DFT results

crystal  case  method  remark  ΔE (P_up state minus P_down state) [J/m²]
short-circuited Pt(111)/wurtzite Al0.67Sc0.33N(0001)/Pt(111) capacitor  8 cation planes thick, ordered alloy with zigzag chains of the rarer cation, fcc Pt strained to fit the film, single domain, with 1 N added for each outermost cation at its top interface  PBEsol with a finer k-mesh on r2SCAN+rVV10 geometries  not checked against measurements; an interface reacted  -1.25